First-principles data

Pb2SnSe2Te (I4mm) was studied in PET-MAD-S 1.6 (machine-learned potential), where its minimum optical phonon frequency ω_min at the Γ point (imaginary modes negative) equals -71.27 cm-1.

Within PBE+D3(BJ), In2Ga2SSe3 (P3m1) (-3% uniaxial strain along [11-20], other dimensions held) is found to have a minimum optical phonon frequency ω_min at the Γ point (imaginary modes negative) of 18.01 cm-1.

Within PBEsol, rutile titanium dioxide (P4_2/mnm) (-1% biaxial strain in the (001) plane) is found to have a minimum optical phonon frequency ω_min at the Γ point (imaginary modes negative) of 86.40 cm-1, an average electronic part of the relative permittivity of 8.007 and a long-wavelength index of refraction (isotropic average) of 2.830. When unstrained TiO2 (rutile, P42/mnm) is measured, the electronic permittivity is 7.37 (weighted mean over directions) and the refractive index is 2.616 (at 589 nm, lower of two principal indices).

SnGeTe2 (Cm) was studied in LDA, where its minimum optical phonon frequency ω_min at the Γ point (imaginary modes negative) equals 39.73 cm-1.

Sn3SiGe4 (P3m1) was studied in GFN1-xTB (tight binding), where its minimum optical phonon frequency ω_min at the Γ point (imaginary modes negative) equals 19.58 cm-1.

Sn2GeSi (Pmm2) was studied in PBEsol, where its minimum optical phonon frequency ω_min at the Γ point (imaginary modes negative) equals 48.98 cm-1.

ScCl3 (scandium chloride) (R-3) (+3% biaxial strain in the (0001) plane) was studied in PBE+D3(BJ), where its minimum optical phonon frequency ω_min at the Γ point (imaginary modes negative) equals 74.86 cm-1.

Within PET-OMAD-S (machine-learned potential), W3CrO12 (R-3) is found to have a minimum optical phonon frequency ω_min at the Γ point (imaginary modes negative) of -383.2 cm-1.

Within LDA, SiO2 (silica) (P3_121) (+1.2% biaxial strain in the (0001) plane) is found to have a minimum optical phonon frequency ω_min at the Γ point (imaginary modes negative) of 125.1 cm-1, an average electronic part of the relative permittivity of 2.499, a long-wavelength index of refraction (isotropic average) of 1.581 and a linear birefringence (e-ray index minus o-ray index) of 0.007. When unstrained SiO2 (quartz (amethyst), P3121) is measured, the size of the birefringence is 0.009 (single crystal). When unstrained SiO2 (quartz, P3121) is measured, the refractive index is 1.55 (average index). When unstrained SiO2 (α-quartz, P3121) is measured, the electronic permittivity is 2.4.

Co2NiSn2S2 (C2/m) was studied in MACE-MPA-0 (machine-learned potential), where its minimum optical phonon frequency ω_min at the Γ point (imaginary modes negative) equals 64.15 cm-1.

Within PBE, Nb2S5 (I4/mmm) is found to have a minimum optical phonon frequency ω_min at the Γ point (imaginary modes negative) of -51.46 cm-1.

AsPSe3 (C2/m) was studied in optB88-vdW, where its minimum optical phonon frequency ω_min at the Γ point (imaginary modes negative) equals 48.67 cm-1.

Sr2SiCO6 (R32) was studied in SevenNet-l3i5+D3(BJ) (machine-learned potential), where its minimum optical phonon frequency ω_min at the Γ point (imaginary modes negative) equals 58.26 cm-1.

wurtzite indium antimonide (P6_3mc) was studied in LDA, where its minimum optical phonon frequency ω_min at the Γ point (imaginary modes negative) equals 28.39 cm-1.

Mg2Ni (I4/mcm) was studied in LDA, where its minimum optical phonon frequency ω_min at the Γ point (imaginary modes negative) equals -55.19 cm-1.

Within BLYP, pyrite-type osmium disulfide is found to have a minimum optical phonon frequency ω_min at the Γ point (imaginary modes negative) of 125.5 cm-1.

Within PBEsol, Cd2SeTe (P-4m2) (-2.4% biaxial strain in the (001) plane) is found to have a minimum optical phonon frequency ω_min at the Γ point (imaginary modes negative) of 29.86 cm-1.

Co2RuPd2Si5 (P4mm) was studied in PET-OMat-S (machine-learned potential), where its minimum optical phonon frequency ω_min at the Γ point (imaginary modes negative) equals 15.36 cm-1.

Sc2InGaN4 (Pmmm) was studied in r2SCAN, where its minimum optical phonon frequency ω_min at the Γ point (imaginary modes negative) equals -69.46 cm-1.

rhombohedral bismuth ferrite was studied in SevenNet-l3i5 (machine-learned potential), where its minimum optical phonon frequency ω_min at the Γ point (imaginary modes negative) equals 82.91 cm-1.

Within MACE-MPA-0 (machine-learned potential), LiAg3O2 (R-3m) is found to have a minimum optical phonon frequency ω_min at the Γ point (imaginary modes negative) of 58.40 cm-1.

Within PET-OMAD-S (machine-learned potential), Ti3NbSi4 (Pmmm) is found to have a minimum optical phonon frequency ω_min at the Γ point (imaginary modes negative) of -31.77 cm-1.

Within PBEsol, Hg2SSe (R-3m) is found to have a minimum optical phonon frequency ω_min at the Γ point (imaginary modes negative) of -71.49 cm-1.

Within optB88-vdW, HfNI (hafnium nitride iodide) (R-3m) is found to have a minimum optical phonon frequency ω_min at the Γ point (imaginary modes negative) of 61.64 cm-1.

2H graphite (carbon) (-0.8% biaxial strain in the (0001) plane) was studied in LDA, where its minimum optical phonon frequency ω_min at the Γ point (imaginary modes negative) equals 46.79 cm-1.

HfTi2Nb2N5 (R3m) was studied in SevenNet-0 (machine-learned potential), where its minimum optical phonon frequency ω_min at the Γ point (imaginary modes negative) equals 80.91 cm-1.

2H-WSSe (-1% biaxial strain in the (0001) plane) was studied in GFN1-xTB (tight binding) (remark: doubtful: it relaxed to a cell whose proportions differ from the given one's by over 8%), where its minimum optical phonon frequency ω_min at the Γ point (imaginary modes negative) equals 24.40 cm-1.

Within PBEsol, PbGeC2 (P-4m2) is found to have a minimum optical phonon frequency ω_min at the Γ point (imaginary modes negative) of 134.2 cm-1.

Sn5Si3 (R3m) was studied in GFN1-xTB (tight binding), where its minimum optical phonon frequency ω_min at the Γ point (imaginary modes negative) equals 10.19 cm-1.

KAgTe (P4/nmm) (+1% uniaxial strain along [100]) was studied in PBEsol, where its minimum optical phonon frequency ω_min at the Γ point (imaginary modes negative) equals 11.56 cm-1.

MoSeTe (P-3m1) (+3% biaxial strain in the (0001) plane) was studied in PBE+D3(BJ), where its minimum optical phonon frequency ω_min at the Γ point (imaginary modes negative) equals 28.46 cm-1.

A sheet of NbSe2 (niobium diselenide) (-1.5% biaxial strain in its plane) was studied in PBE, where its minimum optical phonon frequency ω_min at the Γ point (imaginary modes negative) equals 127.0 cm-1.